Sb2O3 in R-3c / r2SCAN / magnetic moment per atom 0.00 μ_B/atom
cubic SrO(100) deposited on trigonal CaMg₂N₂(0001) / r2SCAN+rVV10 with HSE06 band edges / VBO (SrO relative to CaMg₂N₂) -2.25 eV / CBO (SrO relative to CaMg₂N₂) -0.786 eV
cubic SrO(100) deposited on orthorhombic AlInN₂(010) [wurtzite (10-10)] / r2SCAN+rVV10 with HSE06 band edges / VBO (SrO relative to AlInN₂) -1.11 eV / CBO (SrO relative to AlInN₂) 1.15 eV
B2 NdZn(110) on cubic CdF₂(110) / r2SCAN+rVV10 with HSE06 band edges (remark: this method failed a lab check: a barrier's change between two metals on one substrate; 4f levels left out) / electron Schottky barrier 0.285 eV / hole Schottky barrier 4.94 eV
AgAu₈In₂ in Immm, no. 71 / r2SCAN / heat of formation -0.12 eV per atom
C2/c Ta2O5(100) on P2/c NiWO4(120) / r2SCAN+rVV10 / work of interfacial separation 1.12 J m-2 / shortest interatomic distance across the interface 2.03 Å / potential step due to the interface dipole -0.337 eV
bcc Cr(100) on cubic CaO(100) / r2SCAN+rVV10 with HSE06 band edges (remark: this method failed a lab check: a barrier's change between two metals on one substrate) / electron Schottky barrier 1.96 eV / hole Schottky barrier 3.35 eV
α-CaF₂(111) deposited on hexagonal YSF(0001) / r2SCAN+rVV10 with HSE06 band edges / VBO (CaF₂ relative to YSF) -2.84 eV / CBO (CaF₂ relative to YSF) 3.12 eV
Y₄HfN₅ in I4/m, no. 87 / r2SCAN / ρ_calc 7.23 g/cm3 / energy relative to the most stable decomposition products 13 meV atom⁻¹ / cohesive energy per atom 6.66 eV per atom / Fermi-level density of states 0.14 per eV per atom
ζ-Fe2N-type V₂C(010) on trigonal CaCd₂As₂(0001) / r2SCAN+rVV10 with HSE06 band edges (remark: this method failed a lab check: a barrier's change between two metals on one substrate) / electron Schottky barrier 0.166 eV / hole Schottky barrier 0.739 eV
trigonal ZrS₂(0001) deposited on trigonal ZrSe₂(0001) / r2SCAN+rVV10 with HSE06 band edges / VBO (ZrS₂ relative to ZrSe₂) -1.02 eV / CBO (ZrS₂ relative to ZrSe₂) -0.198 eV
HfNi2Si2 in I4/mmm, (104) surface, no spin / PBEsol / surface energy σ 2.09 J m-2
Ca2PbHfO6 in P21/c / G0W0 with spin-orbit coupling / computed E_gap 4.33 eV
3C-Ag(100) on rhombohedral Al₂O₃(0001), lattice match 4 / r2SCAN+rVV10 with HSE06 band edges (remark: this method failed a lab check: a barrier's change between two metals on one substrate) / electron Schottky barrier 5.09 eV / hole Schottky barrier 3.11 eV; vs lab value: Ag on Al2O3: Schottky barrier for electrons = 2.71 eV (film, 77 K, 2.5 nm thermally grown AlOx tunnel barrier, Fowler-Nordheim tunnelling onset)
TiO₂(110) [P4₂/mnm] deposited on hexagonal WSe₂(0001) / r2SCAN+rVV10 with HSE06 band edges / VBO (TiO₂ relative to WSe₂) -2.55 eV / CBO (TiO₂ relative to WSe₂) -0.595 eV
cubic Na₂S(111) on a cubic CdTe(111)A substrate, lattice match 3 / r2SCAN+rVV10 / work of interfacial separation 0.695 J m-2 / shortest interatomic distance across the interface 2.65 Å / potential step due to the interface dipole -1.84 eV